Calculated properties

crystal  symmetry  case  functional  remark  result
ordered Hf0.5Zr0.5O2  P-1  La(Hf), chemically ordered alloy  r2SCAN meta-GGA  -  unpaired electrons (charge +1) 0.0; unpaired electrons (charge 0) 1; unpaired electrons (charge -1) 0.0
thermal ALD of Mo on Mo(110) from MoO2F2, then CH3CH2OH  -  doses: 10 Pa for 2 s then 100 Pa for 10 s, with 5 s purges  a mean-field microkinetic model on optB88-vdW//rev-vdW-DF2 (worse than guessing on published processes)  this model missed its lab check; saturation is unsure, as dense layers rebuild the surface; no growth of Mo; that may be false, as this functional puts deposition too far uphill  net Mo growth per cycle (100 °C) 0.00 atoms/nm²
bare Cu(111)  -  RuO4 adsorbed on a full inhibitor layer of 1,3-dimethylimidazol-2-ylidene (bound by IMe → C5H7N2* + ½ H2; 3.4 per nm²), 1.48 nm² cell  transition-state theory on rev-vdW-DF2//r2SCAN+rVV10  not checked against measurements; the inhibitors move aside, over an unknown barrier; with estimated vibrations  Arrhenius activation energy of molecular desorption (250 °C) 2.37 eV; log10 of the rate constant of molecular desorption in s⁻¹ (150 °C) -11.2; log10 of the rate constant of molecular desorption in s⁻¹ (250 °C) -5.8; log10 of the rate constant of molecular desorption in s⁻¹ (350 °C) -2.1
gaseous RhH2Cl  -  name: chlorodihydridorhodium  ωB97M-V without VV10//ωB97X-D3(BJ)  not checked against measurements; a species has a lower, rearranged form  mean static electronic polarizability 7.58 Å³
a-HfO2 (6.7 OH/nm²)  -  reaction O-H* + HfCl4 → O-HfCl3* + HCl at a full inhibitor layer of hexanethiol (bound by HexSH + OH* → C6H13S* + H2O; 4.2 per nm²), less one molecule per cell,, 1.19 nm² of surface per supercell  HSE06-D3(BJ)//r2SCAN+rVV10  not checked against measurements; one patch of a glass that a learned potential made; the separated products may be too high  reaction energy (from the separated reactants to the separated products) -1.29 eV
the reaction Pt(acac)* → Pt(CH3C(O)CHC(CH2)O)* + H* on Pt(111)  -  acac: acetylacetonate  rev-vdW-DF2  this method missed its lab check  activation barrier from the adsorbed reactant 0.79 eV
argutite (GeO2)  -  Ni(Ge), charge-state-specific ground-state geometry  HSE06 hybrid DFT  the supercell may bias an open shell's anisotropy; not checked against measurements  lowest principal value of the elastic dipole (positive if it expands the crystal) (charge -1, Fermi level at the valence band top) -0.3 eV; middle principal value of the elastic dipole (positive if it expands the crystal) (charge -1, Fermi level at the valence band top) -0.2 eV; highest principal value of the elastic dipole (positive if it expands the crystal) (charge -1, Fermi level at the valence band top) 8.9 eV
wurtzite AlN  P6_3mc  N(i), charge 0, spin 1/2, about Cs symmetry, nucleus: N with 1 N at 1.36 Å and 3 Al at 1.84 to 2.23 Å, part of the defect, 1.36 Å from the atom with the most spin  PBEsol on HSE06 geometries  -  isotropic ¹⁴N hyperfine coupling a 1.94 MHz; axial ¹⁴N hyperfine coupling b (A∥ = a + 2b) 13.2 MHz; quadrupole coupling eQVzz/h of ¹⁴N -3.98 MHz; net spin on the atom (in its Voronoi cell) 0.223 electrons
extra Mo atom in organosilicate glass (SiCOH) with one methyl group to each Si  -  defect charge +2, EF at mid-gap, mean over cells (lowest-energy site in each)  r2SCAN+rVV10 on r2SCAN geometries  not checked against measurements; the glass is a bond-switching model  solution energy (against bulk Mo) 5.88 eV; solution energy (against a free Mo atom) -0.11 eV
antipolar orthorhombic (Pbca) ZrO2 with Sc on 6.25% of the cation sites and compensating vacancies on 1.56% of the O sites  -  clamped to the polar phase's (001) plane at -1% biaxial strain, in its own lowest orientation, one quasi-random Zr30Sc2O63 cell  DFT-LDA  not checked against measurements  shortest edge of the pseudocubic cell 4.965 Å; middle edge of the pseudocubic cell 5.068 Å; longest edge of the pseudocubic cell 5.149 Å
cleavage of the TaBr3–Br bond in gas-phase TaBr4  -  -  PBE0-D3(BJ)//ωB97X-D3(BJ)  not checked against measurements; a ground state's spin is unsure  bond dissociation energy at 0 K 3.84 eV
gas-phase dissociation Me-amd → CH3NCCH3 + NMe  -  parent molecule: the neutral radical of the N,N'-dimethylacetamidinato ligand  B2GP-PLYP-D3(BJ)//ωB97X-D3(BJ)  not checked against measurements  bond dissociation energy at 0 K 3.26 eV
rutile-structured TiO2  -  (110)-oriented film under -1% biaxial strain, space group Imma  r2SCAN+rVV10  not checked against measurements  strain energy relative to the stress-free cell 12.4 meV per formula unit; mean in-plane stress (positive if tensile) -6.6 GPa
H3PO4-promoted aqueous-phase hydrolysis of the Si-O linkage in the Si(OSiH3)3-OSiH3 cluster representing SiO2  -  3 extra explicit H2O, [etchant] = 1 M, direct route, no adduct  ωB97M-V/SMD//B3LYP-D4  this method missed its lab check  gas-phase electronic part of the Gibbs energy barrier at 25 °C 6.2 kJ/mol; continuum solvation part of the Gibbs energy barrier at 25 °C 27.6 kJ/mol; zero-point part of the Gibbs energy barrier at 25 °C -3.1 kJ/mol; thermal enthalpy part of the Gibbs energy barrier at 25 °C -6.1 kJ/mol; entropic (-TΔS) part of the Gibbs energy barrier at 25 °C 74.6 kJ/mol
amorphous InGaZnO_x (In/Ga/Zn molar ratio 5/1/6)  -  O atom (bonded to 2 In and 2 Zn at 1.95 to 2.24 Å), quenched structure 2, no defects  HSE06 on r2SCAN geometries  such values missed their lab check; a learned potential made the glass  quadrupole coupling C_Q of ¹⁷O -2.59 MHz
α-quartz SiO2  P3_221  Cu(i), charge 0, spin 1/2, about C2 symmetry, nucleus: O with 2 Si at 1.61 to 1.62 Å, 3.01 Å from the atom with the most spin, mean of 2 alike  DD-PBE0 on HSE06 geometries  this charge is never the stable one  isotropic ¹⁷O hyperfine coupling a -4.81 MHz; axial ¹⁷O hyperfine coupling b (A∥ = a + 2b) -0.41 MHz; quadrupole coupling eQVzz/h of ¹⁷O -5.43 MHz; net spin on the atom (in its Voronoi cell) 0.005 electrons